- monoclinic Au2 Co1 Y8 in C2/m, #12: r2SCAN meta-GGA mean atomic volume 26 Å³/atom
- rhombohedral Ca1 O4 U1 in R3̄m, #166, Fᵢ⁰, 24-atom supercell, elemental reference states: HSE06 hybrid DFT (remark: doubtful: it includes the strain energy of another functional's geometry) formation energy 1.0 eV
- monoclinic Mo2 S1 Se1 Te2 in Cm, #8: r2SCAN meta-GGA CBM effective mass 0.56 m₀
- Pb4Sn3S4Se3 in Cm, neutral Sn vacancy (site 3 of 3), 42-atom cell, from the pure elements: rev-vdW-DF2 (remark: doubtful: it includes the strain energy of another functional's geometry) formation energy 1.8 eV
- tetragonal Co1 Ni4 Sc5 in P4/mmm, #123: DFT (PBEsol) (remark: without LO-TO splitting) highest Γ-point phonon frequency 298 cm-1
- TiTa2Ge2 in P4/mbm, (100) surface, 6.7 Å film: HSEsol (remark: doubtful: it includes the strain energy of another functional's geometry) specific surface energy 2.9 J m-2
- monoclinic As1 Na1 S2 in C2/c, #15, (001) facet, 5.5-Å-thick slab: rev-vdW-DF2 VBM depth below vacuum 5.4 eV
- monoclinic Hf1 O8 Ti2 W1 in C2, #5, Hfᵢ⁰, 36 atoms/cell: DFT (PBEsol) density of states within about 0.4 eV of the Fermi energy 0.404 states/eV per atom, spin polarization near EF 24.30 %, total spin moment per cell 2.76 μ_B, largest local magnetic moment (spin contribution) 0.474 μ_B